First-principles data

As₃Se₄, nanosheet by r2SCAN (remark: doubtful) → density of electronic states g(E) within roughly 0.4 eV on either side of the Fermi level 0.356 states/eV per atom
Ca3Mg2Ag in C2/m, neutral Ag-on-Mg antisite (next to 4 Ag, 8 Ca and 2 Mg), 36-atom cell by HSE06 → density of electronic states g(E) within roughly 0.4 eV on either side of the Fermi level 0.648 states/eV per atom
Ag₂Ni₁₀Sb₃Zn in Pmm2, two widely spaced dopants by optB88-vdW → density of electronic states g(E) within roughly 0.4 eV on either side of the Fermi level 0.723 states/eV per atom
Al₂As₃B₃Sb₂ in C2, Sn-for-Al substitution (Sn_Al) (site 2 of 2), on 1 of 10 sublattice sites by HSE06 → density of electronic states g(E) within roughly 0.4 eV on either side of the Fermi level 0.176 states/eV per atom
CuMgScZn in F-43m, neutral Mg-on-Cu antisite (Mg_Cu), periodic cell with 32 atoms by HSE06 → density of electronic states g(E) within roughly 0.4 eV on either side of the Fermi level 0.373 states/eV per atom
Mo₂S₈VW in P3m1 by OFR2 → density of electronic states g(E) within roughly 0.4 eV on either side of the Fermi level 0.120 states/eV per atom, spin polarization ratio near the Fermi energy -44.97 %, maximum site-projected spin moment 0.941 Bohr magnetons
HfPd₆Sc in P4/mmm, Cu-for-Pd substitution (Cu_Pd) (next to 8 Pd and 4 Sc), on 1 of 24 sublattice sites by PBEsol (remark: doubtful) → density of electronic states g(E) within roughly 0.4 eV on either side of the Fermi level 0.224 states/eV per atom
La5In3O in Fmmm by rev-vdW-DF2 (remark: doubtful: the average over energy may be far from the value at the Fermi level itself, and can even change the other way) → density of electronic states g(E) within roughly 0.4 eV on either side of the Fermi level 1.044 states/eV per atom
Sr2Au3Zn4Al in C222 by N12 → density of electronic states g(E) within roughly 0.4 eV on either side of the Fermi level 0.435 states/eV per atom
AuCCoLa₂ in P4/mmm by mBEEF → density of electronic states g(E) within roughly 0.4 eV on either side of the Fermi level 0.557 states/eV per atom
Zr2PtPdAl2 in P-6m2, neutral Pt vacancy, 36-atom cell by rev-vdW-DF2 → density of electronic states g(E) within roughly 0.4 eV on either side of the Fermi level 0.600 states/eV per atom
Co₂Ta in Fd-3m, Li-for-Ta substitution (Li_Ta), on 1 of 8 sublattice sites by r2SCAN → density of electronic states g(E) within roughly 0.4 eV on either side of the Fermi level 1.024 states/eV per atom, spin polarization ratio near the Fermi energy -11.54 %, maximum site-projected spin moment 1.370 Bohr magnetons